First-principles data

r²SCAN+rVV10 run on borosilicate glass (Si30B8O72 model, Si:B = 15:4), reaction B-O + NH3 → B-NH2 + H-O of one molecule with one B-O bond, single site chosen for a low-energy product: bond length 1.37 Å, B under attack with 3 O neighbors, departing O with 2 B neighbors and a bond angle of 130° (remark: this method missed its lab check on reaction energies; the glass is a bond-switching model) finished: reaction energy (from the free gas and the empty glass, negative if favourable) = -0.67 eV